formula & space group & system & method & remark & result \\
\hline
Ta2NbWO6 & R3 & - & HSE & - & average DOS within approximately ±0.2 eV of the Fermi level 0.445 states/eV per atom \\
LaIrAsO & P4/nmm & - & r²SCAN+rVV10 & - & average DOS within approximately ±0.2 eV of the Fermi level 0.283 states/eV per atom \\
rocksalt hafnium(III) nitride & Fm-3m & +1.2% axial strain in the [111] direction & LAK & - & average DOS within approximately ±0.2 eV of the Fermi level 0.300 states/eV per atom; Fermi-surface average of v_F 10.89 10⁵ m/s \\
HfMnPdRh & F-43m & - & OFR2 & - & average DOS within approximately ±0.2 eV of the Fermi level 0.719 states/eV per atom; Fermi-surface average of v_F 4.276 10⁵ m/s; spin polarisation of the electronic states near the Fermi level -2.74 %; maximum local spin moment 3.930 Bohr magnetons \\
Sr2AgAl & Fm-3m & same cell size and shape as Sr2AgZn & DFT-LDA & - & average DOS within approximately ±0.2 eV of the Fermi level 0.719 states/eV per atom; Fermi-surface average of v_F 4.284 10⁵ m/s \\
Ba2CuO3 & Immm & (001) biaxial strain, ε = -0.75% & OFR2 & - & average DOS within approximately ±0.2 eV of the Fermi level 0.117 states/eV per atom \\
NiInSn & Ima2 & - & DFT-LDA & doubtful & average DOS within approximately ±0.2 eV of the Fermi level 0.498 states/eV per atom \\
B2 TiCu & - & - & GGA-PBEsol & doubtful: a missing or small moment may come from starting with too little spin, or none & average DOS within approximately ±0.2 eV of the Fermi level 1.856 states/eV per atom; Fermi-surface average of v_F 2.005 10⁵ m/s \\
AuB & I4/mmm & - & HSE & - & average DOS within approximately ±0.2 eV of the Fermi level 0.217 states/eV per atom; Fermi-surface average of v_F 11.85 10⁵ m/s \\
Nb (columbium) & Fddd & - & GGA-PBEsol & - & average DOS within approximately ±0.2 eV of the Fermi level 1.088 states/eV per atom; Fermi-surface average of v_F 5.769 10⁵ m/s \\
WRu3Al2 & P4/mmm & - & HISS & - & average DOS within approximately ±0.2 eV of the Fermi level 0.241 states/eV per atom; G_H 142.4 GPa; Hill Young's modulus E_H 361.6 GPa; elastic constant C11 420.2 GPa; elastic constant C12 180.4 GPa; elastic constant C13 170.2 GPa \\
ZrTiGe & I4/mmm & - & r²SCAN+rVV10 & - & average DOS within approximately ±0.2 eV of the Fermi level 0.938 states/eV per atom \\
Hf2AlC MAX phase & P63/mmc & on the lattice of Hf2GaC & DFT-LDA & - & average DOS within approximately ±0.2 eV of the Fermi level 0.305 states/eV per atom \\
TaCoRh & C2/m & -1% biaxial strain in the (001) plane & HSE & - & average DOS within approximately ±0.2 eV of the Fermi level 0.404 states/eV per atom; E_strained − E_unstrained 4.240 meV per atom; mean in-plane stress σ_∥ (positive = tensile) -5.003 GPa \\
MgYNi2P2 & P-3m1 & - & r²SCAN+rVV10 & - & average DOS within approximately ±0.2 eV of the Fermi level 0.382 states/eV per atom \\
Ba2IrCu & R3m & pressurized to 1 GPa & HSE03+SOC & - & average DOS within approximately ±0.2 eV of the Fermi level 0.402 states/eV per atom; Fermi-surface average of v_F 2.529 10⁵ m/s \\